## solution equilibrium C₂H₂O₄ ⇄ C₂HO₄⁻ + H⁺ (solvent: water), ligand, in any protonation state: oxalate
PBE0-D3(BJ)/SMD//B3LYP-D4 with 12 explicit outer waters results
remark: the method's mean absolute error on like measurements is 1.6 log units
negative base-10 logarithm of the acid dissociation constant at 25 °C: -0.3

## an isolated pair of neutral Al and Sb atoms, lowest electronic state found, positive if the Sb end is positive
scalar-relativistic r2SCAN results
μ(R = 2 Å): -2.46 D
μ(R = 2.2 Å): -1.29 D
μ(R = 2.4 Å): -1.60 D

## the reaction MoOBr2* → MoBr2* + O* on Si-terminated Mo5Si3(110)
rev-vdW-DF2 results
remark: the saddle has no imaginary mode on a rigid slab; the barrier may be too low, as DFT didn't follow the whole path
Mo-O bond length in the transition state (breaking bond): 2.79 angstrom
net Bader charge of the adsorbate at the transition state: -1.25 e
ΔZPE‡ (forward): -0.03 eV

## gaseous GeMe3(OiPr)⁺, doublet, cation of: isopropoxytrimethylgermane
ωB97X-D3(BJ) results
Ge(center)–C(ligand) distance: 1.925 angstrom
internuclear separation R(Ge–O): 1.969 angstrom
angle between two Ge–C bonds: 117 °
minimum bond angle θ(C–Ge–O): 98 °
θ_max(C–Ge–O): 105 °

## clean RuAl(110) slab, surface Ru atom (bonded to 6 Al and 4 Ru, and to Cl of the adsorbate; level with the adsorbate-free surface's top heavy atom; one of 2 alike) beside reacted InCl3 (split into ClIn (on Ru) and 2 × Cl (on Al and Ru)), adsorption density 1.00 nm⁻²
r2SCAN ΔSCF on r2SCAN+rVV10 geometries results
remark: its lab check passed, but had no case like this; its calibration, in a metal, may not carry over; other products may be lower
Ru 3d5/2 binding energy (referenced to the Fermi level, calibrated to one measured line): 278.66 eV

## interstitial O₂ in an amorphous In–Ga–Zn oxide with atomic ratio In:Ga:Zn = 3:1:1, charge -1, as a superoxide ion, with O bonded to In at 2.33 Å, In at 2.58 Å, and O bonded to In at 2.37 Å, In at 2.47 Å
r2SCAN meta-GGA results
remark: a learned potential made the glass
O–O bond distance: 1.328 angstrom
highest harmonic LVM wavenumber of the defect in a rigid host: 1151 cm⁻¹
average partial charge of that oxygen from Bader analysis: -0.40 e

## CH3CH(CH3)N adsorbed on Si-terminated CoSi2(111)
RPBE//rev-vdW-DF2 results
remark: the same calculation in rev-vdW-DF2 missed its lab check
energy of formation from CH₄(g), NH₃(g) and H₂(g): 3.28 eV

## asymmetric 74° grain boundary (-2 -8 5)/(6 -2 9) in L10 TiAl
LAK + Landauer transport results
remark: the same calculation in r2SCAN missed its lab check on pure metals' clean boundaries; a lower structure may exist; a form of nearly equal energy has another resistance; without spin, though a magnetic state lies lower
resistance-area product: 1.38 fΩ m²
1 − T̄ for electrons incident from the (2̄ 8̄ 5) grain (T̄ = mean transmission probability): 54.0 %
1 − T̄ for electrons incident from the (6 2̄ 9) grain (T̄ = mean transmission probability): 52.6 %
Landauer–Büttiker conductance per unit area: 0.3869 ×10¹⁵ S/m²

## MoO₂Cl₂ on 2×1-reconstructed Si₀.₅Ge₀.₅(100) with both atoms of each dimer capped by one H, molecular adsorption, coverage 0.82 nm⁻²
r2SCAN+rVV10 results
remark: one random arrangement of the alloy; at best metastable, as a reacted form is lower in r2SCAN+rVV10
minimum nonbonded Mo(ads)···H(surf) distance: 2.58 angstrom
largest Δd(Mo-Cl) on adsorption: 0.016 angstrom
largest Δd(Mo-O) on adsorption: 0.011 angstrom

## a-In–Ga–Zn–O with cation ratio In:Ga:Zn = 2:1:2, O atom (bonded to 2 In, 1 Ga and 1 Zn; 2.69 Å from the defect) at interstitial H (charge +1; as a hydroxyl; nearest metals Ga at 2.3 Å, Zn at 2.5 Å, In at 2.5 Å, Ga at 2.6 Å and Zn at 2.9 Å)
LAK on r2SCAN geometries results
remark: such values missed their lab check; a learned potential made the glass
C_Q (e²qQ/h) of ¹⁷O: 2.41 MHz

## an isolated pair of neutral C and S atoms, lowest electronic state found, relative to the separate atoms
scalar-relativistic r2SCAN results
remark: not checked against measurements
interaction energy at a separation of 0.35 Å: 702.4 eV
interaction energy at a separation of 0.4 Å: 498.5 eV
interaction energy at a separation of 0.45 Å: 363.4 eV
interaction energy at a separation of 0.5 Å: 272.2 eV
interaction energy at a separation of 0.6 Å: 164.1 eV
interaction energy at a separation of 0.7 Å: 105.5 eV

## reaction Mo((CH3)3CN)2(N(CH3)2)2* → Mo((CH3)3CN)(N(CH3)2)2* + (CH3)3CN* on Mo(110)
harmonic transition-state theory on RPBE//rev-vdW-DF2 results
log10 of the rate constant of the forward reaction in s⁻¹ at 200 °C: 11.5
log10 of the rate constant of the forward reaction in s⁻¹ at 300 °C: 11.9
log10 of the rate constant of the forward reaction in s⁻¹ at 400 °C: 12.2
log10 of the reverse rate coefficient in s⁻¹ per surface site at 300 °C, for unit coverages of the reacting species: -10.0
log10 of the reactive sticking coefficient at 300 °C: -7.7

## clean (101̄0) surface of AlN, reaction Sc (adatom) + Al (top layer) → Sc (top layer) + Al (adatom) (incorporation of an adatom), in-plane supercell area 1.23 nm²
HSE06-D3(BJ)//r2SCAN+rVV10 results
remark: not checked against measurements
incorporation energy ΔE (exothermic negative): -0.61 eV

## parallel bilayer of SnS2 on HfS2 midway between AbC AbC and AbC BcA stacking, sites labeled bottom to top, uppercase for anions and lowercase for cations, strained to the same lattice parameter
rev-vdW-DF2 results
remark: not checked against measurements; sensitive to the choice of valence shells
interlayer sliding energy measured from the AbC AbC registry: 21.95 meV per unit cell
interlayer spacing d (between the facing atomic planes): 3.095 angstrom

## Si(100)-(2×1) with one OH and one H on each dimer, all OH on the same side of the dimer row, after replacing 3.4 OH per nm² by F, 1.18 nm² slab cell
r2SCAN+rVV10 results
remark: this method missed its lab check on level shifts
VBM position of the slab on the absolute vacuum scale: -5.95 eV
E_LUMO − E_vac of the slab: -4.61 eV

## amorphous In-Ga-Zn oxide (In:Ga:Zn = 3:1:2), O atom (bonded to 3 In and 2 Zn at 2.01 to 2.53 Å), defect-free, quenched sample 6
HSE06 on r2SCAN geometries results
remark: such values missed their lab check; a learned potential made the glass; the sign means little, as η is near 1
C_Q (e²qQ/h) of ¹⁷O: -2.44 MHz

## Ru(CO)₅* dissociation into Ru(CO)₄* and CO* on H-precovered Ru(0001) (10.1 H/nm²), slab cell with a surface area of 1.59 nm²
optB88-vdW//rev-vdW-DF2 results
remark: the same calculation in rev-vdW-DF2 missed its lab check on clean surfaces' barriers; the search may have missed a lower arrangement of the layer
apparent activation energy relative to the gas-phase reactant: -3.62 eV
transition-state energy relative to that on the clean surface, both referenced to the gas phase: 0.70 eV

## gas-phase formation of SiH(CH₃)₂(OCHO) and CH₄ from SiH(CH₃)₃ and HCOOH by protonolysis
ωB97X-D3(BJ) results
Δ_rS(298 K, 1 bar): -20.0 J/(mol K)
zero-point energy correction to the reaction enthalpy: -2.6 kJ/mol

## unpassivated Cu(111) surface, reaction Et* → CH2=CH2* + H* (ligand's decomposition on a metal; following C2H6 → Et* + H), in-plane supercell area 0.88 nm²
RPBE//r2SCAN+rVV10 results
E_act: 0.88 eV
reverse activation energy: 0.51 eV

## single gas-phase pair of neutral H and Sn atoms, lowest state identified, spin-unrestricted SCF
scalar-relativistic r2SCAN results
excess of α over β electrons at an interatomic distance of 0.05 Å: 3
excess of α over β electrons at an interatomic distance of 0.07 Å: 3
excess of α over β electrons at an interatomic distance of 0.1 Å: 3
excess of α over β electrons at an interatomic distance of 0.125 Å: 3
excess of α over β electrons at an interatomic distance of 0.15 Å: 3
excess of α over β electrons at an interatomic distance of 0.2 Å: 3

## the reaction chain-C6* → 2 CCC* on Ru/Si-terminated CsCl-type RuSi(110), chain-C6: a chain of bare carbon atoms
harmonic transition-state theory on RPBE//rev-vdW-DF2 results
log10 of the rate constant of the forward reaction in s⁻¹ at 200 °C: -6.9
log10 of the rate constant of the forward reaction in s⁻¹ at 300 °C: -3.5
log10 of the rate constant of the forward reaction in s⁻¹ at 400 °C: -1.1
log10 of the reverse rate coefficient in s⁻¹ per surface site at 300 °C, for unit coverages of the reacting species: 5.6

## dissociation of adsorbed TaF₂ into TaF* and F* on Al-terminated Al₃Ta(110)
optB88-vdW//rev-vdW-DF2 results
remark: this method puts whole depositions too far uphill
reaction energy relative to isolated adsorbed species, without coadsorbate interactions: 0.19 eV

## gas-phase dissociation S(OH)(OiPr) → S(OiPr) + OH
r2SCAN-D4//ωB97X-D3(BJ) results
remark: not checked against measurements
bond dissociation energy at 0 K: 2.97 eV

## amorphous Al₂O₃ film surface with an areal OH density of 7.2/nm², bis(cyclopentadienyl)dihydridomolybdenum adsorbed on a full inhibitor layer of acetic acid (bound by AcOH + OH* → C2H3O2* + H2O; 5.4 per nm²), in-plane cell area 1.11 nm²
transition-state theory on ωB97M-V//r2SCAN+rVV10 results
remark: not checked against measurements; one patch of a glass that a learned potential made; the reference layer relaxed to a lower form; the slab has a lower form; with estimated vibrations
Arrhenius activation energy for molecular desorption (250 °C): 0.63 eV
log10 of the molecular desorption rate constant in s⁻¹ at 150 °C: 9.5
log10 of the molecular desorption rate constant in s⁻¹ at 250 °C: 11.0
log10 of the molecular desorption rate constant in s⁻¹ at 350 °C: 12.0

## LiAl (space group Fd-3m), Li on Al's site paired with one Al vacancy
RPBE + transition-state theory with r2SCAN vibrations results
remark: the same calculation in r2SCAN missed its lab check on diffusion in compounds; its lowest form is Li vacancy plus 2 × Li on Al's site
base-10 logarithm of the defect diffusivity in cm²/s at 300 °C: -12.3

## H loss from cyclo[CCCH₂CH₂CHCHCH₂CH]* to the surface, giving cyclo[CCCH₂CHCHCHCH₂CH]* + H*, on Rh(211)
RPBE//rev-vdW-DF2 results
remark: not checked against measurements
reaction energy relative to isolated adsorbed species, without coadsorbate interactions: 0.01 eV

## aqueous cleavage of the Si-F bond of Si(OSiH3)3-F (a cluster model of fluorinated SiO2) by H3PO4, associative attack at 1 molar etchant, with 3 more water molecules included explicitly
LC-ωPBE-D3(BJ)/SMD//B3LYP-D4 results
remark: this method missed its lab check
ΔG of the reactant complex vs. separated reactants (25 °C): 29.2 kJ/mol
relative Gibbs energy of the intermediate adduct (25 °C, separated reactants taken as zero): 46.1 kJ/mol
ΔG(TS2, Si–F cleavage + H transfer) vs. separated reactants at 25 °C: 70.8 kJ/mol
ΔG of the product complex vs. separated reactants (25 °C): 34.2 kJ/mol

## SiO₂ (amorphous, surface OSiMe3: 2.1 nm⁻², surface OH: 2.1 nm⁻²), band of the antisymmetric Si-O stretch of O bonded to two Si (the 2nd highest in wavenumber of 3 such; one mode per cell), 1.5 nm² per periodic cell
r2SCAN+rVV10 results
remark: such values missed their lab check in r2SCAN+rVV10; one small patch, and a learned potential made the glass
ν̃_harm: 1081 cm⁻¹
harmonic frequency ω of the deuterated analog (D for H): 1082 cm⁻¹

## gas-phase dissociative ionization e⁻ + HfCl(OEt) → Hf(OEt)⁺ + Cl + 2 e⁻
B2GP-PLYP-D3(BJ)//ωB97X-D3(BJ) results
remark: not checked against measurements; the spin-orbit correction may lower a closed shell slightly too much
thermochemical threshold E_th(0 K): 11.22 eV

## hcp Zn (space group P63/mmc)
TASK results
remark: not checked against measurements
Fermi surface area (both spin channels included): 31.7 Å⁻²
average Fermi velocity: 17.2 ×10⁵ m/s
N(E_F): 0.174 states/(eV atom)

## a 2-atom Pd cluster on bare NiSi(010), in the setting Pnma, whose b is the shortest axis, lowest form found, including any reaction with the surface
RPBE results
remark: the same calculation in r2SCAN+rVV10 missed its lab check; may include a change of the surface itself; it reacts with the surface, and a lower structure may well be missing; this method wrongly makes the bulk metal magnetic; the thin slab distorts; the surface is metastable, as it has a lower form
E_f/atom, referenced to the bulk metal: -0.95 eV

## amorphous InGaZnO4, Ga atom (bonded to 4 O at 1.83 to 1.88 Å), defect-free, quenched sample 4
LAK on r2SCAN geometries results
remark: such values missed their lab check; a learned potential made the glass
⁷¹Ga quadrupole coupling constant (C_Q): 15.6 MHz